With PBEsol+U, we obtain for ordered Zn0.5Cd0.5O [P4/mmm] (under uniaxial strain of +3.6% in the [001] direction, other dimensions fixed) a lowest optical phonon frequency at Γ (imaginary shown as negative) of -216.1 cm⁻¹.